Q: What does PBE give for CdZn3S2Se2 (space group P3m1) (at 8 GPa)?
A: The cell volume per atom is 20.8 Å3/atom.